Computed values

Within r2SCAN, trigonal SrEuCd2Sn2 [P3m1, #156] is found to have a formation energy per atom of -0.64 eV/atom.

hexagonal Sr3SbAs2 [P-62m, #189] was studied in r2SCAN+rVV10, where its formation energy per atom equals -1.23 eV/atom.

Within r2SCAN, hexagonal ScHf3 [P63/mmc, #194] is found to have a formation energy per atom of 0.01 eV/atom.

Within r2SCAN, monoclinic Au8GaAl2 [C2/m, #12] is found to have a formation energy per atom of -0.21 eV/atom.

monoclinic Sc2ZnSi2 [C2/m, #12] was studied in r2SCAN, where its formation energy per atom equals -0.67 eV/atom.

hexagonal CaCu2Al [P63/mmc, #194] was studied in r2SCAN, where its formation energy per atom equals -0.28 eV/atom.

Within r2SCAN+U, monoclinic K4LaNp3O12 [C2/m, #12] is found to have a formation energy per atom of -2.93 eV/atom.

Within r2SCAN, orthorhombic Sr2NiGe3 [Pmm2, #25] is found to have a formation energy per atom of -0.60 eV/atom.

Within r2SCAN+rVV10, RbTlPSe4 [P21/m] is found to have a formation energy per atom of -0.50 eV/atom.

LaYRhCu [Amm2] was studied in r2SCAN, where its formation energy per atom equals -0.52 eV/atom.

tetragonal Ca4ScS5 [I4/mmm, #139] was studied in r2SCAN, where its formation energy per atom equals -2.34 eV/atom.

Within r2SCAN, CsCmNb2O7 [Pmc21] is found to have a formation energy per atom of -3.04 eV/atom.